Calculations on an O atom (bonded to 1 In, 1 Ga and 2 Zn; to 2 Ga and 2 Zn without the defect; 3.01 Å from the defect) at interstitial H (charge -1; as a hydroxyl; nearest metals Ga at 2.3 Å, Zn at 2.5 Å, Zn at 2.6 Å, In at 3.0 Å and Zn at 3.1 Å) in amorphous InGaZnO$_{4}$ cooled from the melt at 3 K/ps with HSE06 on r2SCAN geometries (remark: such values missed their lab check; a learned potential made the glass; it may ionize in a larger cell; metals trap two of the electrons, and in HSE06 such forms are almost never as stable as charge +1) yield a ¹⁷O NMR quadrupolar coupling parameter C_Q of -2.26 MHz.
Calculations on the H-transfer step from adsorbed BHBr$_{2}$ to the Mo(110) surface, BHBr$_{2}$* → BBr$_{2}$* + H* with optB88-vdW//rev-vdW-DF2 (remark: the same calculation in rev-vdW-DF2 missed its lab check; only an estimate, as no saddle converged; a reactant or product has no intact minimum; further bonds break past the saddle) yield a transition-state energy relative to the adsorbed reactant of 0.55 eV and a transition-state energy referenced to the vapour-phase reactant of -2.14 eV.
Calculations on the gas-phase dissociation BHMe → BMe + H with B2GP-PLYP-D3(BJ)//ωB97X-D3(BJ) (remark: not checked against measurements) yield a bond dissociation energy at 0 K of 3.21 eV.
Calculations on a Ga atom (bonded to 5 O; 3.45 Å from the defect) at interstitial H (charge -1; as a hydroxyl; nearest metals Ga at 2.4 Å, Ga at 2.5 Å, Ga at 2.9 Å, In at 3.1 Å and Ga at 3.3 Å) in amorphous In-Ga-Zn-O (In:Ga:Zn = 1:4:1) with LAK on r2SCAN geometries (remark: such values missed their lab check; a learned potential made the glass; metals trap two of the electrons, and in HSE06 such forms are almost never as stable as charge +1) yield a ⁷¹Ga QCC (C_Q) of -19.8 MHz.
Calculations on gaseous TaBr2 (name: tantalum dibromide) with ωB97M-V without VV10//ωB97X-D3(BJ) (remark: a ground state's spin is unsure) yield a permanent dipole moment of 0.00 D.
With scalar-relativistic r2SCAN, we obtain for an isolated neutral Cd–Ir atom pair (lowest electronic state found, spin-unrestricted) a ⟨S²⟩(R = 0.4 Å) of 3.76, a ⟨S²⟩(R = 0.45 Å) of 1.76, a ⟨S²⟩(R = 0.5 Å) of 3.76, a ⟨S²⟩(R = 0.6 Å) of 0.76, a ⟨S²⟩(R = 0.7 Å) of 0.75 and a ⟨S²⟩(R = 0.8 Å) of 0.76.
Calculations on the reaction [C4H9S]* + MoCl5 → Cl* + [C4H9S]MoCl4 at a full inhibitor layer of butanethiol (bound by BuSH + OH* → C4H9S* + H2O; 5.7 per nm²) on (0001) surface of wurtzite CoO bearing 5.7 bridging OH groups per square nanometre, representing cobalt native oxide (1.40 nm² cell) with r2SCAN+rVV10 (remark: not checked against measurements; other bonds change too; the separated products may be too high) yield a reaction energy between isolated reactants and isolated products of -0.36 eV.
Calculations on V_C in β-SiC (charge +2, no free-carrier scattering, 1e20 defects/cm³) with r2SCAN + T-matrix and Boltzmann transport (remark: this method missed its lab check on dopants that give free carriers; the defect's scattering is probably a little low; may not be converged in the phonon mesh; a lower structure may have been missed; this charge state may not be the stable one) yield a relative lowering of the 300 K lattice thermal conductivity of 54 % and an excess thermal resistivity at 300 K of 2.3 m K/kW.